{"formula": "Sr₂PtCd₃Ga₄", "sg": "P4̄m2", "xc": "DFT-HSE06", "formation energy [eV/atom]": -0.41}
{"formula": "Nb6Si2BC", "sg": "C2/m", "xc": "vdW-DF-cx", "remark": "doubtful: it includes the strain energy of another functional's geometry", "formation energy [eV/atom]": -0.66}
{"formula": "HfVF₆", "sg": "I4/mmm", "xc": "rSCAN", "remark": "doubtful: it includes the strain energy of another functional's geometry", "formation energy [eV/atom]": -3.76}
{"formula": "K₂NaNF₆", "sg": "Fm3̄m", "xc": "SevenNet-0 (machine-learned potential)", "formation energy [eV/atom]": -1.60}